First-principles data

1. α-BiSeO3Cl: r²SCAN (remark: signs depend on the cell's orientation) r52 Pockels coefficient 4.00 pm/V, r63 Pockels coefficient 3.02 pm/V, r41 Pockels coefficient 2.17 pm/V
2. ZrTi2Ni4As4 (Pm), electrons: r2SCAN with spin–orbit coupling (remark: The undoped crystal's own electrons and holes change the coefficient by 10 μV/K or more up to 10²¹ per cm³ at 300 K, up to 10²¹ at 600 K and up to 10²¹ at 900 K, and the second set's often at heavier doping and lower temperature too. Those values hang on the overlap, and on giving electrons and holes the same relaxation time. r2SCAN can close a real gap. HSE06 gives these bands no gap) Seebeck coefficient (1e+18 cm⁻³ doping, 300 K) -2 μV/K, Seebeck coefficient (1e+19 cm⁻³ doping, 300 K) -2 μV/K, Seebeck coefficient (1e+20 cm⁻³ doping, 300 K) -7 μV/K, Seebeck coefficient (1e+21 cm⁻³ doping, 300 K) -41 μV/K
3. Ba3P4 (#43), holes: HSE06 with spin–orbit coupling peak τ-scaled power factor σS²/τ at 300 K under the constraint abs(S) ≥ 100 μV K⁻¹ 8.1 ×10¹⁰ W/(m K² s)
4. CaAuP (P63/mmc), electrons: r2SCAN with spin–orbit coupling (remark: The undoped crystal's own electrons and holes change the coefficient by 10 μV/K or more up to 10²⁰ per cm³ at 300 K, up to 10²¹ at 600 K and up to 10²¹ at 900 K, and the second set's often at heavier doping and lower temperature too. Those values hang on the overlap, and on giving electrons and holes the same relaxation time. r2SCAN can close a real gap) Seebeck coefficient (1e+18 cm⁻³ doping, 600 K) -28 μV/K, Seebeck coefficient (1e+19 cm⁻³ doping, 600 K) -30 μV/K, Seebeck coefficient (1e+20 cm⁻³ doping, 600 K) -48 μV/K, Seebeck coefficient (1e+21 cm⁻³ doping, 600 K) -98 μV/K